- VBi24Sb7Te48 [P1]: r2SCAN+rVV10 modulus of elasticity in shear 7 GPa, Young's modulus of elasticity 20 GPa
- Ga2Ag2TeS3 [C2]: the study of doping limits (r2SCAN, against HSE06's band edges) E_CBM − E_pin for n-type doping 0.56 eV, VBM-referenced Fermi energy at the hole-doping limit 0.18 eV, lower of the n-type and p-type doping limits 0.18 eV
- MnLi2SiS4 [I-4]: r2SCAN modulus of elasticity in shear 19 GPa, Young's modulus of elasticity 50 GPa
- double perovskite IrCoLa2O6(111) surface: r2SCAN surface energy γ 1.37 J m-2
- Cd2HgSeS2 [Imm2]: HSE06 calculated smallest valence-to-conduction band separation at the same k-point 1.21 eV, calculated electronic band gap Eg with SOC included 1.17 eV
- Ag3VO4 [C2/c], (11-1) surface: r2SCAN (remark: about 0.6 eV less on a face of like energy) electron affinity at the semilocal level 4.57 eV, ionisation energy I at the semilocal level 5.98 eV
- LiRbSe2O7 [P-1]: r2SCAN volumetric mass density 3.57 g cm⁻³, decomposition energy (negative if stable) 0 meV atom⁻¹, cohesive energy of the solid 3.68 eV atom⁻¹
- Cu2ZnSiS4 [Pc]: r2SCAN, averaged at 300 K, over all directions direction-averaged hole mass 1.55 m_0